First-principles data

We ran r2SCAN meta-GGA on monoclinic CdLi4N2 (C2/m) (biaxially strained by +2.4% in the (0001) plane) (remark: doubtful) and found that its average electron effective mass is 0.62 m_e. When rhombohedral ZnLi4P2 (R-3m) is calculated with GGA-PBEsol, the average electron effective mass is 0.56 m_e.